Task: estimate the HSE06+SOC result for electrons in spinel Y2ZnS4.
Answer: peak τ-scaled power factor σS²/τ at 300 K 2.1 ×10¹⁰ W/(m K² s), peak τ-scaled power factor σS²/τ at 600 K 5.8 ×10¹⁰ W/(m K² s) and peak τ-scaled power factor σS²/τ at 900 K 10 ×10¹⁰ W/(m K² s)